Computed values

Crystal; System; Theory; Remark; Result
Si(100)-(2×1), with one F on each dimer atom; one impact of a neutral 50 eV Ar atom, incident at 55° from the normal, on a line that passes 1.84 Å from F 1.5 Å above the top and 1.23 Å from F 1.5 Å above the top, slab at 0 K, depths below the host's highest atom, negative above it; r²SCAN molecular dynamics; one trajectory, not a mean; "ΔE_pot(t = 421.3 fs) 22.25 eV; ΔE_pot(t = 463.3 fs) 21.16 eV; ΔE_pot(t = 505.3 fs) 19.40 eV"
clean Cu(100) surface after addition of 7.9 Cl/nm²; recoil ejection of CuCl from the surface, CuCl incl. shared ligands, outward surface-normal recoil of 6.533 eV (one trajectory), 8 Cu-Cu, 1 Cu-Cl, 3 Cl-Cu surface bonds, Cu 1.66 Å below the top atom, 1.01 nm² cell, 0 K; r²SCAN molecular dynamics; -; "ΔE_pot(t = 129.41 fs) 3.26 eV; ΔE_pot(t = 154.88 fs) 3.54 eV; ΔE_pot(t = 179.69 fs) 3.61 eV; ΔE_pot(t = 212.71 fs) 4.37 eV; ΔE_pot(t = 257.17 fs) 4.63 eV"
hydroxylated monoclinic HfO2(-111), with 2.3 terminal OH and 2.3 bridging OH per nm², after 4.6 exchanges per nm² of OH for F; one impact of a neutral 50 eV Ar atom, incident along the normal, aimed at a point 0.1 Å from the highest Hf atom, on a line that passes 1.88 Å from F 0.6 Å above the top and 0.10 Å from Hf 0.4 Å below the top, slab at 0 K, depths below the host's highest atom, negative above it; r²SCAN molecular dynamics; "the pseudopotentials make the closest collision's repulsion too high; one trajectory, not a mean"; "ΔE_pot(t = 0.8 fs) -0.02 eV; ΔE_pot(t = 5 fs) -0.06 eV; ΔE_pot(t = 9.2 fs) -0.06 eV; ΔE_pot(t = 13.4 fs) 0.59 eV; ΔE_pot(t = 17.7 fs) 8.37 eV; ΔE_pot(t = 22.7 fs) 41.54 eV"
clean Mo(100) surface after addition of 1.3 F/nm²; recoil ejection of F from the surface, single trajectory, topmost F bonded to 2 Mo atoms of the slab and given 5.767 eV of kinetic energy along the outward normal, 0.79 nm² supercell, T = 0 K; r²SCAN molecular dynamics; the fragment may still share charge with the slab where its flight was stopped; "ΔE_pot(t = 7.25 fs) 0.98 eV; ΔE_pot(t = 15.54 fs) 2.32 eV; ΔE_pot(t = 23.63 fs) 3.19 eV; ΔE_pot(t = 35.03 fs) 3.91 eV; ΔE_pot(t = 48.22 fs) 4.28 eV"